crystal & space group & system & method & thermoelectric power (TEP) at 600 K with doping of 1e+18 per cubic centimetre [μV K⁻¹] & thermoelectric power (TEP) at 600 K with doping of 1e+19 per cubic centimetre [μV K⁻¹] & thermoelectric power (TEP) at 600 K with doping of 1e+20 per cubic centimetre [μV K⁻¹] & thermoelectric power (TEP) at 600 K with doping of 1e+21 per cubic centimetre [μV K⁻¹] \\
\hline
Sr$_{3}$MgTa$_{2}$O$_{9}$ & P$\bar{3}$m1, No. 164 & mobile electrons & HSE06 with spin–orbit coupling & -573 & -377 & -206 & -102 \\